Computed values

manganese rhodium germanide (Mn2Rh3Ge) (P-3m1) by WC => computed band gap 0.00 eV
Mg3TaIr4 (P4/mmm), neutral Mg vacancy (site 1 of 3), 32-atom cell by r²SCAN => mean outward shift of the defect site's first shell of neighbours -0.030 Å, largest shift of a host atom 0.030 Å